Computed values

According to HSE06 ΔSCF on r²SCAN geometries, an In atom (neighbours O at 2.01, 2.04, 2.09 and 2.19 Å; nearest metal In at 3.25 Å; 2.42 Å from the defect) at an O vacancy (charge +2; the missing O was bonded to 3 In; nearest metals In at 2.3 Å, In at 2.4 Å, In at 2.4 Å, In at 3.2 Å and In at 3.5 Å) in a-In-Zn-O (cation ratio In:Zn = 5:1) (remark: not checked against measurements; a learned potential made the glass; without the cell's charged background, about 0.2 eV higher per unit of positive charge) has a core-level In 3d binding-energy shift (relative to its element's mean in the defect-free film) of 0.61 eV.